First-principles data

## SiO2 (amorphous, dried, strained exposed Si, 1.4 free OH/nm²), MoCl5 adsorbed on a full inhibitor layer of aniline (bound by aniline → C6H6N* + H*; 1.4 per nm²), less one molecule per cell,, 1.45 nm² supercell
transition-state theory on optB88-vdW//r2SCAN+rVV10 results
remark: not checked against measurements; one patch of a glass that a learned potential made; the slab has a lower form; with estimated vibrations
Arrhenius activation energy of molecular desorption (400 °C): 0.86 eV
log10 of the rate constant of molecular desorption in s⁻¹ (250 °C): 9.0
log10 of the rate constant of molecular desorption in s⁻¹ (400 °C): 10.8
log10 of the rate constant of molecular desorption in s⁻¹ (550 °C): 12.0